At the r²SCAN+rVV10 level, Yb3SbIBr2 (P4/mmm) shows a Bader partial charge averaged over Yb sites of 1.44 e, a Bader partial charge averaged over Sb sites of -1.87 e, a Bader partial charge averaged over I sites of -0.80 e and a Bader partial charge averaged over Br sites of -0.84 e.
At the r²SCAN+rVV10 level, monoclinic C$_8$H$_8$O$_2$ (P2$_1$/c, #14) shows a Bader partial charge averaged over C sites of 0.17 e, a Bader partial charge averaged over H sites of 0.14 e and a Bader partial charge averaged over O sites of -1.23 e.
At the r²SCAN level, orthorhombic MnScInS$_4$ (Imma, #74) shows a Bader partial charge averaged over Mn sites of 1.31 e, a Bader partial charge averaged over Sc sites of 1.90 e, a Bader partial charge averaged over In sites of 1.38 e and a Bader partial charge averaged over S sites of -1.15 e.
According to r²SCAN, orthorhombic RbY(TeO$_3$)$_2$ (Pnma, #62) has a Bader partial charge averaged over Rb sites of 0.87 e, a Bader partial charge averaged over Y sites of 2.32 e, a Bader partial charge averaged over Te sites of 2.28 e and a Bader partial charge averaged over O sites of -1.29 e.
According to r²SCAN+rVV10, C2H7GdO8S (P-1) has a Bader partial charge averaged over Gd sites of 2.33 e, a Bader partial charge averaged over H sites of 0.40 e, a Bader partial charge averaged over C sites of 0.80 e, a Bader partial charge averaged over O sites of -1.35 e and a Bader partial charge averaged over S sites of 4.09 e.
At the r²SCAN level, V5Mn4Fe (P4/mmm) shows a Bader partial charge averaged over V sites of 0.63 e, a Bader partial charge averaged over Mn sites of -0.58 e and a Bader partial charge averaged over Fe sites of -0.79 e.
According to r²SCAN, Ti4Ta5Nb4 (C2/m) has a Bader partial charge averaged over Ti sites of 0.81 e, a Bader partial charge averaged over Ta sites of -0.42 e and a Bader partial charge averaged over Nb sites of -0.28 e.
According to r²SCAN+rVV10, monoclinic Tl$_5$AgI$_6$ (C2/m, #12) has a Bader partial charge averaged over Tl sites of 0.58 e, a Bader partial charge averaged over Ag sites of 0.42 e and a Bader partial charge averaged over I sites of -0.55 e.
According to r²SCAN, monoclinic K$_2$PO$_4$ (P2$_1$/c, #14) has a Bader partial charge averaged over K sites of 0.88 e, a Bader partial charge averaged over P sites of 3.81 e and a Bader partial charge averaged over O sites of -1.39 e.
At the r²SCAN level, tetragonal FeRh$_5$Zn$_4$ (P4/mmm, #123) shows a Bader partial charge averaged over Fe sites of 0.75 e, a Bader partial charge averaged over Rh sites of -0.51 e and a Bader partial charge averaged over Zn sites of 0.45 e.
At the r²SCAN level, tetragonal BaSr$_2$CaPt (P4/mmm, #123) shows a Bader partial charge averaged over Ba sites of 0.95 e, a Bader partial charge averaged over Sr sites of 1.09 e, a Bader partial charge averaged over Ca sites of -0.99 e and a Bader partial charge averaged over Pt sites of -2.15 e.
At the r²SCAN+rVV10 level, monoclinic Sn$_4$AsTe$_2$Se (P2/m, #10) shows a Bader partial charge averaged over Sn sites of 0.74 e, a Bader partial charge averaged over As sites of -0.81 e, a Bader partial charge averaged over Te sites of -0.65 e and a Bader partial charge averaged over Se sites of -0.87 e.
According to r²SCAN+U, monoclinic AgMnP$_2$O$_7$ (P2$_1$/c, #14) has a Bader partial charge averaged over Ag sites of 0.77 e, a Bader partial charge averaged over Mn sites of 1.98 e, a Bader partial charge averaged over P sites of 3.88 e and a Bader partial charge averaged over O sites of -1.50 e.
According to r²SCAN+rVV10, Cs4OF2 (Pbam) has a Bader partial charge averaged over Cs sites of 0.81 e, a Bader partial charge averaged over O sites of -1.44 e and a Bader partial charge averaged over F sites of -0.89 e.
At the r²SCAN+rVV10 level, cubic KAg$_3$ZrS$_4$ (P-43m, #215) shows a Bader partial charge averaged over K sites of 0.84 e, a Bader partial charge averaged over Ag sites of 0.35 e, a Bader partial charge averaged over Zr sites of 1.98 e and a Bader partial charge averaged over S sites of -0.97 e.
At the r²SCAN level, Y3MgAg3In2 (Amm2) shows a Bader partial charge averaged over Y sites of 1.63 e, a Bader partial charge averaged over Mg sites of 1.35 e, a Bader partial charge averaged over Ag sites of -1.71 e and a Bader partial charge averaged over In sites of -0.56 e.
According to r²SCAN+rVV10, C3H3AgN2O3S (P21/c) has a Bader partial charge averaged over Ag sites of 0.70 e, a Bader partial charge averaged over C sites of 0.27 e, a Bader partial charge averaged over O sites of -1.40 e, a Bader partial charge averaged over N sites of -0.81 e, a Bader partial charge averaged over H sites of 0.28 e and a Bader partial charge averaged over S sites of 3.45 e.
According to r²SCAN, tetragonal BaIr$_2$GeB (I4mm, #107) has a Bader partial charge averaged over Ba sites of 1.29 e, a Bader partial charge averaged over Ir sites of -0.66 e, a Bader partial charge averaged over Ge sites of 0.03 e and a Bader partial charge averaged over B sites of 0.00 e.
At the r²SCAN level, orthorhombic Ba$_2$Pd$_3$ (Cmce, #64) shows a Bader partial charge averaged over Ba sites of 1.18 e and a Bader partial charge averaged over Pd sites of -0.78 e.
According to r²SCAN, rhombohedral Ce$_2$Co$_{15}$Ga$_2$ (R-3m, #166) has a Bader partial charge averaged over Ce sites of 1.41 e, a Bader partial charge averaged over Co sites of -0.21 e and a Bader partial charge averaged over Ga sites of 0.14 e.
According to r²SCAN, orthorhombic YNi$_5$Ga$_7$ (Imm2, #44) has a Bader partial charge averaged over Y sites of 1.65 e, a Bader partial charge averaged over Ni sites of -0.41 e and a Bader partial charge averaged over Ga sites of 0.06 e.
At the r²SCAN+rVV10 level, monoclinic Bi$_4$Sb$_3$Te (Pm, #6) shows a Bader partial charge averaged over Bi sites of 0.33 e, a Bader partial charge averaged over Sb sites of -0.29 e and a Bader partial charge averaged over Te sites of -0.47 e.
According to r²SCAN+rVV10, monoclinic Ag$_2$PbCl$_6$ (C2/c, #15) has a Bader partial charge averaged over Ag sites of 0.82 e, a Bader partial charge averaged over Pb sites of 1.35 e and a Bader partial charge averaged over Cl sites of -0.50 e.
According to r²SCAN+U, tetragonal Ba$_2$Cu$_2$AmNbO$_8$ (P4/mmm, #123) has a Bader partial charge averaged over Ba sites of 1.59 e, a Bader partial charge averaged over Cu sites of 1.06 e, a Bader partial charge averaged over Am sites of 2.11 e, a Bader partial charge averaged over Nb sites of 2.86 e and a Bader partial charge averaged over O sites of -1.29 e.
According to r²SCAN+U, trigonal AcScPuO$_6$ (P-31c, #163) has a Bader partial charge averaged over Sc sites of 2.09 e, a Bader partial charge averaged over Ac sites of 2.41 e, a Bader partial charge averaged over Pu sites of 2.66 e and a Bader partial charge averaged over O sites of -1.19 e.
At the r²SCAN level, BaMg2Zn (Cmcm) shows a Bader partial charge averaged over Ba sites of 1.08 e, a Bader partial charge averaged over Mg sites of 0.78 e and a Bader partial charge averaged over Zn sites of -2.63 e.
According to r²SCAN, orthorhombic Ca$_4$ZnAl$_3$ (Pmm2, #25) has a Bader partial charge averaged over Ca sites of 1.31 e, a Bader partial charge averaged over Zn sites of -1.56 e and a Bader partial charge averaged over Al sites of -1.22 e.
At the r²SCAN level, hexagonal barium dihydride (P6$_3$/mmc, #194) shows a Bader partial charge averaged over Ba sites of 1.41 e and a Bader partial charge averaged over H sites of -0.71 e.
According to r²SCAN+rVV10, orthorhombic barium triselenide (P2$_1$2$_1$2, #18) has a Bader partial charge averaged over Ba sites of 1.48 e and a Bader partial charge averaged over Se sites of -0.49 e.
At the r²SCAN level, CaPdIn2 (Cmcm) shows a Bader partial charge averaged over Ca sites of 1.38 e, a Bader partial charge averaged over Pd sites of -1.15 e and a Bader partial charge averaged over In sites of -0.12 e.
At the r²SCAN level, B2 TiOs (Pm-3m) shows a Bader partial charge averaged over Ti sites of 1.53 e and a Bader partial charge averaged over Os sites of -1.53 e.
At the r²SCAN+rVV10 level, triclinic C$_8$H$_9$NO$_5$S (P-1, #2) shows a Bader partial charge averaged over C sites of 0.53 e, a Bader partial charge averaged over H sites of 0.34 e, a Bader partial charge averaged over O sites of -1.24 e, a Bader partial charge averaged over N sites of -1.34 e and a Bader partial charge averaged over S sites of 0.26 e.